Calculated properties

CsAgCl2 (P4/nmm), neutral Cu interstitial, 32-atom cell | LDA (remark: doubtful) | net spin moment of the cell: 0.001 μB | largest spin moment on one atom: 0.000 μB
cotunnite HfO2, Li incorporated on the Hf sublattice, on 1 of 8 sublattice sites | PBEsol | net spin moment of the cell: 2.983 μB | largest spin moment on one atom: 0.469 μB
Rb4K2Fe2O5 (Cm, no. 8), Al incorporated on the Fe sublattice (site 1 of 2), on 1 of 4 sublattice sites | LDA+U | net spin moment of the cell: 4.981 μB | largest spin moment on one atom: 3.628 μB
FeGa3 (P42/mnm), Bi substituting for Fe, 1 in 8 | r2SCAN (remark: doubtful: the moment doesn't fit the electron count, so bands are partly filled on this k-mesh) | net spin moment of the cell: 6.587 μB | largest spin moment on one atom: 1.616 μB
Ba2GaNbO6 (P4/mmm, no. 123), F incorporated on the O sublattice (next to 1 Ga and 1 Nb), on 1 of 24 sublattice sites | r2SCAN (remark: doubtful) | net spin moment of the cell: 0.111 μB | largest spin moment on one atom: 0.014 μB
Mg2TiSiN4 (Pmn21), O substituting for N (site 1 of 3), 1 in 16 | PBEsol (remark: doubtful: the moment doesn't fit the electron count, so bands are partly filled on this k-mesh) | net spin moment of the cell: 0.852 μB | largest spin moment on one atom: 0.375 μB
GaAl3AsSb3 (P3m1, no. 156), neutral Sb vacancy (site 3 of 3), simulation box of 32 atoms | PBEsol (remark: doubtful) | net spin moment of the cell: 0.333 μB | largest spin moment on one atom: 0.041 μB
Cu2ZnSnS4 (I-42m, no. 121), Mn incorporated on the Cu sublattice, 25% Mn doping | AK13 (remark: doubtful: the moment doesn't fit the electron count, so bands are partly filled on this k-mesh) | net spin moment of the cell: 4.204 μB | largest spin moment on one atom: 4.387 μB